Calculated properties

Formula	Functional	Remark	Total magnetic moment per atom [μ_B/atom]
calcite-type YbBO$_3$	r2SCAN	the magnetic order is undecided	0.20